Crystal; Symmetry; System; Method; Remark; Result
CdI2-type SiS2; P-3m1; +2.25% shear strain between [0001] and [11-20]; r2SCAN+D3(BJ); -; "total energy per atom referenced to zero strain 0.298 meV/atom; shear stress component 0.234 GPa"
SnRhTiLi; F-43m, cubic; -; DFT-r2SCAN; -; lowest q = 0 optical phonon frequency ν_opt (minus sign if imaginary) 184.8 1/cm
Mo5W4Nb; P4/mmm, tetragonal; -; DFT-r2SCAN; -; "lattice parameter a 3.169 Å; cell parameter along the c axis 15.86 Å; calculated density 13.63 g cm⁻³; average nearest-neighbour interatomic distance 2.737 Å"
Ba2As2O7 (barium pyroarsenate); C2/m, monoclinic; -; revTPSS; doubtful: it includes the strain energy of another functional's geometry; heat of formation -2.0 eV per atom
Re3V4; R-3m, rhombohedral; -; AM05; doubtful: it includes the strain energy of another functional's geometry; heat of formation -0.4 eV per atom
AuLuTe2; R-3m, rhombohedral; -; PET-MAD-S 1.6 (machine-learned potential); -; lowest q = 0 optical phonon frequency ν_opt (minus sign if imaginary) 17.78 1/cm
TaHfK2O6; P4/mmm, tetragonal; P4/mmm chemical order, 67% hetero-pairs; SCAN+rVV10; -; electronic density of states near the Fermi level (within about 0.4 eV) 0.504 states/eV per atom
In4Au4TeSe7; Pm, monoclinic; -; DFT-PBEsol; -; directionally averaged hole effective mass (harmonic mean) 0.442 m_e
Co3MoW2; Pmm2, orthorhombic; biaxially strained by +2.4% in the (010) plane; DFT-PBEsol; doubtful; total energy per atom referenced to zero strain 10.47 meV/atom
Al4PAsBiSb; Pm, monoclinic; -; DFT-r2SCAN; -; average nearest-neighbor distance at the 4-coordinate Al site 2.565 Å
Pt6CuMn; I4/mmm, tetragonal; -; DFT-r2SCAN; -; "electronic density of states near the Fermi level (within about 0.4 eV) 0.812 states/eV per atom; largest on-site spin moment 4.025 μ_B"
MgTaOs2; P4/mmm; -; DFT-HSE06; without LO-TO splitting; highest Γ-point phonon frequency 353 1/cm